RbMnAtO6 in P312 was studied in HSE06, where its computed band gap equals 2.58 eV. WCo7 in P-6m2, No. 187 was studied in r²SCAN, where its plasma frequency equals 3.78 eV, its rms Fermi velocity equals 2.47 ×10⁵ m/s, its resistivity times mean free path equals 9.62 ×10⁻¹⁶ Ω m², its lowest plasma frequency equals 3.17 eV, its highest plasma frequency equals 4.76 eV and its resistivity times mean free path along best axis equals 5.54 ×10⁻¹⁶ Ω m².